Computed values

| crystal | case | theory | remark | result |
|---|---|---|---|---|
| third transition state in the aqueous cleavage of the Si-Sb bond of SiH2(OH)-SbH2 (a cluster model of antimony-doped silicon) by HF2⁻ with NH4⁺ | 3 further explicit waters, etchant at 1 mol/L, its parts already together, associative path; at this point: H transfer | ωB97M-V/SMD//B3LYP-D4 | - | IAO charge on the central Si atom 1.45 e; IAO partial charge of the leaving antimony atom -0.18 e |
| an extra Sn atom in phosphosilicate glass with one P to eight Si | charge +2, Fermi level at mid-gap, mean over cells' lowest sites | r2SCAN | not checked against measurements; the glass is a bond-switching model | solution energy with bulk tin as the reference state 2.21 eV; E_sol (ref. free Sn atom) -0.92 eV |